With r2SCAN, we obtain for thortveitite-type Sc2Ge2O7 (space group C2/m) (-1.5% biaxial strain in the (100) plane) a computed band gap of 5.12 eV.

Calculations on δ-AuSn (space group P63/mmc) (-1.2% biaxial strain in the (0001) plane) with r²SCAN+D3(BJ) yield a computed band gap of 0.00 eV. In the lab, unstrained AuSn (B8_1, P63/mmc) shows a band gap of 0 eV (a metal, no gap).